Simulation summary

Within r2SCAN+rVV10, KNaNpCl6 in P-31c is found to have a volume of 30 Å³/atom.
Within r2SCAN+rVV10, Sr8Pd2N in C2/m is found to have a volume of 37 Å³/atom.